DFT results

compound; space group; method; result
Mo4Rh2Ir3 intermetallic; C2/m, No. 12; DFT (r2SCAN); "mean Bader charge (Mo) 0.83 e; mean Bader charge (Rh) -0.47 e; mean Bader charge (Ir) -0.80 e"
Ti4V2Mo; R-3m; DFT (r2SCAN); "plasma frequency 2.95 eV; rms Fermi velocity 3.04 ×10⁵ m/s; resistivity times mean free path 18.5 ×10⁻¹⁶ Ω m²; lowest plasma frequency 2.88 eV; highest plasma frequency 3.10 eV; resistivity times mean free path along best axis 17.8 ×10⁻¹⁶ Ω m²"
Ca3YAu4 intermetallic; Im-3m, No. 229; DFT (r2SCAN); "wavelength (dip in reflectance) 520 nm; reflectance (dip in reflectance) 29 %"
EuCuTeO6; P-31c, No. 163; DFT (r2SCAN); "field gradient Vzz (O) -10.0 ×10²¹ V/m²; field gradient's asymmetry (O) 0.79; quadrupole coupling size (O) 6.20 MHz; highest NQR line (O) 1.70 MHz"
Ta2NiGe (tantalum nickel germanide); P21/m, No. 11; DFT (r2SCAN); "interband ε2 (3 eV) 14; interband ε2 (5 eV) 12"
V6ZnGa intermetallic; Amm2, No. 38; DFT (r2SCAN); energy of formation -0.13 eV per atom
Ca2Gd2NiMnO8; Cm, No. 8; r²SCAN+U; energy of formation -2.90 eV per atom
Ba2LaGaTe5 (barium lanthanum gallium telluride); P-1, No. 2; r²SCAN+rVV10; "quadrupole coupling size (Ga) 15.9 MHz; highest NQR line (Ga) 9.09 MHz"
Sc5TiAl6 intermetallic; Immm, No. 71; DFT (r2SCAN); volume 18.6 Å³ per atom
Sc8As3PSe3; R-3m, No. 166; DFT (r2SCAN); "field gradient Vzz (Se) 0.82 ×10²¹ V/m²; field gradient's asymmetry (Se) 0.78"
Y3NiRu intermetallic; Pmmn, No. 59; DFT (r2SCAN); "mean Bader basin volume (Y) 18.3 Å³; mean Bader basin volume (Ni) 26.8 Å³; mean Bader basin volume (Ru) 32.3 Å³"
SrMg5Pd2 intermetallic; Immm, No. 71; DFT (r2SCAN); resistivity times mean free path along worst axis 14.7 ×10⁻¹⁶ Ω m²
SrCuNi2F8 (strontium copper nickel fluoride); Cmmm, No. 65; r²SCAN+U; net moment 0.00 μB per atom
RbMnZnH6 (rubidium manganese zinc hydride); P-6m2, No. 187; DFT (r2SCAN); energy of formation -0.09 eV per atom
Bi3MoO7 (bismuth molybdenum oxide); C2, No. 5; hybrid DFT (HSE06); sizes of the largest moments within atomic spheres (Mo) 0.45 μB
Mn2Pt9In intermetallic; P4/mmm, No. 123; DFT (r2SCAN); "log moment slope with log volume 0.51; hydrostatic bulk modulus 223 GPa"